MnSe (R-3m), neutral Se-on-Mn antisite (7-fold site), 24-atom cell, Se-rich by PBEsol (remark: not the ground state) → E_f 0.75 eV
ZrHf3Sb2As2 (P3m1, no. 156), neutral interstitial arsenic (As_i), 32-atom simulation cell, with respect to the elemental phases by PET-OMat-S (machine-learned potential) → E_f 2.47 eV
diplatinum silicide (Pt2Si) (I4/mmm, no. 139), substitutional magnesium on the silicon site (Mg_Si), substitution level 1/8 by r2SCAN+SOC (remark: doubtful) → electronic DOS in a window of about ±0.4 eV centered on the Fermi energy 0.286 states/eV per atom
CuAu3 (R-3m, no. 166), (11-20) slab, thickness t = 7.1 Å by r²SCAN → E_surf 1.19 J/m2
V2Y2O7 (C2/m, no. 12), substitutional chlorine on the oxygen site (Cl_O) (site 3 of 3), substitution level 1/21 by HSE06 (remark: doubtful: it includes the strain energy of another functional's geometry) → substitution energy E_sub 1.21 eV
Sc3AsTe (P21/m, no. 11) by r2SCAN+SOC → average volume per atom 22.7 A^3/atom
ZnAu4Sr2Ge3 (P-4m2, no. 115) by r²SCAN → unit-cell parameter a 4.487 Å, c-axis lattice parameter 10.58 Å
SnPbSSe (Cm, no. 8), neutral sulfur antisite on the tin site (S_Sn) (site 1 of 2), 36-atom simulation cell, with respect to the elemental phases by r²SCAN (remark: doubtful) → E_f 1.47 eV
potassium niobate (KNbO3) (R-3, no. 148), (10-11) slab, thickness t = 9.1 Å by MS2 → conduction band minimum below the vacuum level 1.75 eV
Cd5MgTe6 (R3, no. 146), neutral interstitial tellurium (Te_i), 24-atom simulation cell, with respect to the elemental phases by HSE06 (remark: doubtful: it includes the strain energy of another functional's geometry) → E_f 1.58 eV
Ru5TiSi4 (P4/mmm, no. 123), (101) slab, thickness t = 5.8 Å by HSE06 → electronic DOS in a window of about ±0.2 eV centered on the Fermi energy 0.403 states/eV per atom
WB (C2/c), In substituting for W, 1 in 14 by HSE06 → substitution energy E_sub 4.12 eV
rock-salt lead polonide, (001) slab, thickness t = 6.6 Å by WC (remark: doubtful: it includes the strain energy of another functional's geometry) → E_surf 0.16 J/m2
BiScSe3 (P21/m, no. 11), (010) slab, thickness t = 7.9 Å by HSEsol → E_vac − E_VBM 6.14 eV
NaBiF6 (R-3), Mg substituting for Na, 1 in 4 by PBEsol → substitution energy E_sub -2.46 eV
Li2Ba2ZrS5 (C2/m) by HSE06 → average volume per atom 23.3 A^3/atom
SnIrS4 (C2/m, no. 12), nanosheet, 4L by LDA → work function φ 6.39 eV
Cr2Sr3O8 (C2, no. 5), (100) slab, thickness t = 4.3 Å by PET-OMat-S (machine-learned potential) → E_surf 0.70 J/m2
Al3ZnSc2 (P63/mmc, no. 194), (10-10) slab, thickness t = 9.2 Å by PBEsol → work function φ 3.71 eV
FeHfGe (P4/nmm, no. 129), (001) slab, thickness t = 12.4 Å by r²SCAN → electronic DOS in a window of about ±0.2 eV centered on the Fermi energy 0.388 states/eV per atom
In2Ti3Hf3 (Pmm2, no. 25) by PET-OMAD-S (machine-learned potential) → average volume per atom 19.4 A^3/atom
Na5Cl4Br (C2/m, no. 12), (010) slab, thickness t = 4.0 Å by r²SCAN → calculated band gap 5.07 eV
MoWTa2 (Fm-3m, no. 225), substitutional manganese on the molybdenum site (Mn_Mo), substitution level 1/8 by optB88-vdW → electronic DOS in a window of about ±0.4 eV centered on the Fermi energy 0.703 states/eV per atom
ZrAg2CuLiSe4 (P-42m, no. 111) by SevenNet-0 (machine-learned potential) → Debye temperature ΘD from the average sound velocity 183.5 K